Simulation summary

Crystal, Symmetry, Case, Method, Remark, Defect formation energy [eV]
Mg14MnBi, P-6m2, "neutral Mg vacancy (next to 2 Bi and 10 Mg), 32-atom cell, from the pure elements", HSE06, doubtful: it includes the strain energy of another functional's geometry, 0.51
HfSeTe, "P1, No. 1", "neutral vacancy on the hafnium sublattice (V_Hf) (site 1 of 5), 30-atom supercell, referenced to the pure elements", mBEEF, doubtful: it includes the strain energy of another functional's geometry, 4.58
AlGa4Co, "I4/mcm, No. 140", "neutral vacancy on the cobalt sublattice (V_Co), 24-atom supercell, referenced to the pure elements", PBEsol, -, 1.88
Fe3LaB4O12, "R32, No. 155", "neutral vacancy on the iron sublattice (V_Fe), 40-atom supercell, referenced to the pure elements", LDA, not the ground state; doubtful: it includes the strain energy of another functional's geometry, 5.76
Zr3Co2In3, P31m, "neutral In-on-Co antisite, 24-atom cell, from the pure elements", LDA, doubtful: it includes the strain energy of another functional's geometry, 0.34
Ru2LaGeN, "Cmcm, No. 63", "neutral vacancy on the lanthanum sublattice (V_La), 30-atom supercell, referenced to the pure elements", MS0, doubtful: it includes the strain energy of another functional's geometry, 4.71
Mo2W5, "R-3m, No. 166", "neutral tungsten-on-molybdenum antisite defect (W_Mo), 28-site supercell, μ_W at the W-rich limit", HSE06, doubtful: it includes the strain energy of another functional's geometry, 0.01
ZnNi2La2, "Immm, No. 71", "neutral vacancy on the zinc sublattice (V_Zn), 30-atom supercell, referenced to the pure elements", SevenNet-0 (machine-learned potential), -, 1.02
ZnGa5O8, I-4m2, "neutral Ga vacancy (6-fold site), 28-atom cell, from the pure elements", SOGGA, doubtful: it includes the strain energy of another functional's geometry, 2.24
AlScGe, "P4/nmm, No. 129", "neutral aluminum-on-germanium antisite defect (Al_Ge), 24-atom supercell, referenced to the pure elements", LDA, doubtful: it includes the strain energy of another functional's geometry, 0.48
Cu2Ni5Ti, "I4/mmm, No. 139", "neutral vacancy on the titanium sublattice (V_Ti), 32-atom supercell, referenced to the pure elements", r²SCAN, -, 3.73
Pb6SSe3Te2, "P4mm, No. 99", "neutral tellurium-on-selenium antisite defect (Te_Se) (site 1 of 3), 24-atom supercell, referenced to the pure elements", HSE06, -, 0.35